First-principles data

C14 Laves phase KAg2(10-10) slab by BEEF-vdW, on RPBE's structures (remark: relaxed again to a volume 13% larger than its try's) -> adsorption energy of O by BEEF-vdW 0.33 eV, adsorption energy of OOH by BEEF-vdW 2.38 eV, adsorption energy of O less that of OOH by BEEF-vdW -2.05 eV
Ti2Ge(11-21) slab in P-62m by BEEF-vdW, on RPBE's structures -> adsorption energy of O by BEEF-vdW -3.65 eV